First-principles data

Crystal	Case	Functional	Remark	Result
one Sr atom on a free-standing GaS monolayer missing one S atom from its upper face	-	RPBE on r²SCAN+rVV10 geometries	not checked against measurements	energy barrier for penetration through the sheet from above, measured from the landing site 2.04 eV; Eb(bottom→top) through the sheet, referenced to the landing site 1.89 eV
gallium(III) phosphide	phosphorus-site nitrogen neighboring a vacancy on the gallium sublattice, ground-state structure at each charge state q	DD-r²SCAN	not checked against measurements	charge-state transition level (2−/3−) referenced to the VBM 1.12 eV; rate of change with pressure of ET − EV for the (-2/-3) level -6 meV/GPa; pressure coefficient of the (-2/-3) transition level relative to the conduction band, as depth below the CBM -12 meV/GPa
bare Ni(111) surface	ordered monolayer of the thiol C10H5F17S (R-SH → RS* + ½ H2, R = 1H,1H,2H,2H-perfluorodecyl), 2.4 × 10¹⁴ molecules/cm², 1 per cell	r²SCAN+rVV10 on rev-vdW-DF2 geometries	this kind of calculation missed its lab check; such changes were mostly too negative	ΔWF upon coating -0.25 eV
prereactive complex in the gas-phase abstraction reaction of Cl atoms with Si(OCH3)4 forming Si(OCH2)(OCH3)3 and HCl	doublet state	r²SCAN-D4//ωB97X-D3(BJ)	not checked against measurements	H_rel (298 K, separated reactants as zero) -42.9 kJ mol⁻¹
amorphous gallium zinc oxide with an atomic Ga:Zn ratio of 2:1	O atom (bonded to 2 Ga and 1 Zn; 2.80 Å from the defect) at interstitial H (charge -1; as H on metal; nearest metals Ga at 1.6 Å, Ga at 2.5 Å, Ga at 2.9 Å, Ga at 3.0 Å and Ga at 3.2 Å)	r²SCAN	such values missed their lab check; a learned potential made the glass; usually not the lowest form at this charge	C_Q (e²qQ/h) of ¹⁷O 5.95 MHz; electric field gradient asymmetry parameter 0.49
amorphous phase of In-Ga-Zn-O with 1:3:6 cation stoichiometry	In atom (bonded to 5 O; 3.73 Å from the defect) at an O vacancy (charge +2; the missing O was bonded to 3 In and 1 Zn; nearest metals Zn at 2.4 Å, In at 2.4 Å, In at 2.5 Å, In at 2.7 Å and In at 2.9 Å)	r²SCAN	not checked against measurements; a learned potential made the glass; includes a lasting rearrangement of the glass; without the cell's charged background, about 0.2 eV higher per unit of positive charge; with the core hole its sign may differ	ΔEB(In 1s, initial state) with respect to the pristine-film In average -0.19 eV; initial-state indium 1s core-electron binding energy minus that of the same atom without the defect -0.07 eV
aluminum nitride	aluminum-site calcium neighboring aluminum-site scandium, charge 0, spin 1/2, about C1 symmetry, nucleus: N with 4 Al at 1.86 to 1.90 Å, 2.79 Å from the atom with the most spin	HSE	-	¹⁴N principal hyperfine coupling constant (smallest in magnitude) 0.44 MHz; intermediate-magnitude principal value of the ¹⁴N hyperfine tensor 0.46 MHz; largest-magnitude principal component of the nitrogen-14 hyperfine interaction 9.93 MHz; core-polarization contribution to the ¹⁴N isotropic hyperfine coupling constant -3.00 MHz
Co(CH2CHCH2)(CO)3 + HI → CoI(CO)3 + CH3CHCH2 (gas-phase protonolysis)	-	r²SCAN-D4//ωB97X-D3(BJ)	the same calculation in ωB97M-V missed its lab check on activation energies	activation enthalpy at 298 K relative to the separated reactants on the singlet surface 68.1 kJ mol⁻¹